{"compound": "reaction Mo(CH2CHCH2)Cp(CO)2* → MoCp(CO)2* + CH2CHCH2* on Mo(110) precovered with 11.4 O per nm²", "system": "1.75 nm² cell", "method": "RPBE//rev-vdW-DF2", "remark": "the layer has a lower arrangement that the search missed; the layer rearranges into a higher form than its reference, and a lower one may exist", "E_a,app (from the gas-phase reactant) [eV]": 2.30}